With r2SCAN meta-GGA, we obtain for an O atom (bonded to 3 In and 1 Zn; 2.53 Å from the defect) at interstitial H (charge -1; as a hydroxyl; nearest metals In at 2.6 Å, In at 2.7 Å, In at 3.0 Å, In at 3.0 Å and In at 3.1 Å) in amorphous mixed oxide of indium, gallium and zinc in the atomic proportions 3:1:2 (remark: not checked against measurements; a learned potential made the glass; the structure isn't a minimum in HSE06; it may ionize in a larger cell; metals trap two of the electrons, and in HSE06 such forms are almost never as stable as charge +1; includes a lasting rearrangement of the glass; without the cell's charged background, about 0.2 eV higher per unit of positive charge; with the core hole its sign may differ) an initial-state O 1s binding-energy shift (relative to its element's mean in the defect-free film) of -0.05 eV and an initial-state O 1s binding-energy shift (relative to the same atom without the defect) of -0.69 eV.
With r2SCAN ΔSCF, we obtain for an O atom (of a hydroxyl; neighbours Zn at 1.87 Å (which has 4 O), Zn at 1.93 Å (4 O); H at 0.989 Å; 0.99 Å from the defect) at interstitial H (charge +1; as a hydroxyl; nearest metals Zn at 2.4 Å, Zn at 2.5 Å, Zn at 2.7 Å, In at 3.1 Å and Ga at 3.4 Å) in InGaZnO4 (amorphous, low density, 5.53 g/cm³) (remark: a learned potential made the glass; includes a lasting rearrangement of the glass; without the cell's charged background, about 0.2 eV higher per unit of positive charge) a core-level O 1s binding-energy shift (relative to its element's mean in the defect-free film) of 0.62 eV.
With optB86b-vdW on r2SCAN geometries, we obtain for a Mo dopant on a Ti site in TiSi2 in Fddd, #70 (remark: not checked against measurements) a solution energy (against bulk Mo and bulk Ti) of 0.19 eV.
With RPBE on rescaled rev-vdW-DF2 geometries, we obtain for Cu substituting for one Ni atom at a depth of 4.2 Å in Al/Ni-terminated NiAl(110) (remark: the same calculation in rev-vdW-DF2 missed its lab check on pure metals) a substitution energy (Cu taken from solid Cu, Ni returned to ferromagnetic solid Ni) of 0.82 eV.